First-principles data

Crystal & Symmetry & observed & Method & Remark & Result \\
\hline
lead diiodide & Pnma, #62 & PbI2 (P-3m1): band gap = 2.3 eV & HSE06 hybrid DFT & - & calculated minimum direct band gap 3.17 eV \\
BrClSr & Pnma, #62 & - & HSE06 hybrid DFT & - & calculated minimum direct band gap 5.88 eV \\
Ba2BiGaO6 & Fm-3m & - & HSE06 hybrid DFT & - & calculated minimum direct band gap 0.31 eV \\
sodium metaborate & I-42d, #122 & NaBO2 (hexagonal, R-3c): density = 2.464 g/cm³ & HSE06 hybrid DFT & - & calculated minimum direct band gap 8.36 eV; theoretical density 3.24 g/cm3; decomposition energy (negative if stable) 81 meV atom⁻¹ \\
α-Ga2O3 & R-3c & smallest direct gap = 5.3 eV (α (corundum)) & HSE06 hybrid DFT & - & calculated minimum direct band gap 4.88 eV \\
Cl$_{3}$HS$_{3}$Zr$_{2}$ & Cm, #8 & - & HSE06 hybrid DFT & - & calculated minimum direct band gap 3.27 eV \\
AgTbTe$_{2}$ & P-42$_{1}$m, #113 & - & HSE06 hybrid DFT & 4f levels left out & calculated minimum direct band gap 1.52 eV \\
Br$_{2}$Cl$_{2}$OW & C2/m, #12 & - & HSE06 hybrid DFT & - & calculated minimum direct band gap 1.92 eV \\
barium fluorogermanate & R-3m, #166 & - & HSE06 hybrid DFT & - & calculated minimum direct band gap 8.63 eV \\
AsLiTe$_{2}$ & C2/c, #15 & - & HSE06 hybrid DFT & - & calculated minimum direct band gap 0.70 eV \\
B$_{2}$NbO$_{6}$Rb & Pmn2$_{1}$, #31 & - & HSE06 hybrid DFT & - & calculated minimum direct band gap 5.08 eV \\
Ag$_{5}$O$_{4}$PTe & P4/nmm, #129 & - & HSE06 hybrid DFT & - & calculated minimum direct band gap 1.73 eV; bandgap calculated with spin–orbit coupling (SOC) 1.47 eV; theoretical density 6.81 g/cm3; decomposition energy (negative if stable) -23 meV atom⁻¹ \\